Simulation summary

| Formula | Space group | experimental value | Method | Result |
|---|---|---|---|---|
| Br$_2$O$_5$Sb$_4$ | #14 | - | r2SCAN+rVV10 | calculated density 5.34 g cm⁻³; energy relative to competing phases -7 meV atom⁻¹; cohesive energy per atom 3.88 eV atom⁻¹ |
| lead indium telluride Pb$_4$InTe$_5$ | #12 | - | r2SCAN+rVV10 | calculated density 7.89 g cm⁻³; energy relative to competing phases 33 meV atom⁻¹; cohesive energy per atom 3.18 eV atom⁻¹; density of states at the Fermi level 0.30 per eV per atom |
| Ni7BeSi16 | Fm-3m | - | DFT-r2SCAN | calculated density 4.59 g cm⁻³; energy relative to competing phases 64 meV atom⁻¹; cohesive energy per atom 4.88 eV atom⁻¹; density of states at the Fermi level 0.30 per eV per atom |
| scandium copper silicide Sc$_2$CuSi$_2$ | #12 | - | DFT-r2SCAN | calculated density 4.21 g cm⁻³; energy relative to competing phases 21 meV atom⁻¹; cohesive energy per atom 5.00 eV atom⁻¹; density of states at the Fermi level 0.55 per eV per atom |
| Sc2Ir5GeB2 | P4/mbm | - | DFT-r2SCAN | calculated density 14.20 g cm⁻³; energy relative to competing phases -14 meV atom⁻¹; cohesive energy per atom 6.84 eV atom⁻¹; density of states at the Fermi level 0.24 per eV per atom |
| KSr2TaO5 | Immm | - | r2SCAN+rVV10 | calculated density 5.60 g cm⁻³; energy relative to competing phases 8 meV atom⁻¹; cohesive energy per atom 6.06 eV atom⁻¹ |
| Y$_4$Co$_4$Ga intermetallic | #12 | - | DFT-r2SCAN | calculated density 6.21 g cm⁻³; energy relative to competing phases 56 meV atom⁻¹; cohesive energy per atom 4.47 eV atom⁻¹; density of states at the Fermi level 0.60 per eV per atom |
| calcium zirconium oxide Ca$_3$ZrO$_5$ | #140 | - | r2SCAN+rVV10 | calculated density 3.88 g cm⁻³; energy relative to competing phases 346 meV atom⁻¹; cohesive energy per atom 6.13 eV atom⁻¹ |
| barium osmium nitride Ba$_3$OsN$_3$ | #176 | - | r2SCAN+rVV10 | calculated density 6.67 g cm⁻³; energy relative to competing phases -105 meV atom⁻¹; cohesive energy per atom 4.96 eV atom⁻¹ |
| Mg$_3$Au$_6$In intermetallic | #11 | - | DFT-PBEsol | calculated density 12.94 g cm⁻³; energy relative to competing phases 22 meV atom⁻¹; density of states at the Fermi level 0.28 per eV per atom |
| Ti2CoNi | P4/mmm | - | DFT-r2SCAN | calculated density 6.63 g cm⁻³; energy relative to competing phases 40 meV atom⁻¹; cohesive energy per atom 5.03 eV atom⁻¹; density of states at the Fermi level 0.87 per eV per atom |
| copper indium tin sulfide CuInSnS$_4$ | #74 | CuInSnS4 (cubic, Fd-3m): density = 4.86 g/cm³ (direct density measurement) | DFT-r2SCAN | calculated density 4.85 g cm⁻³; energy relative to competing phases -17 meV atom⁻¹; cohesive energy per atom 3.63 eV atom⁻¹ |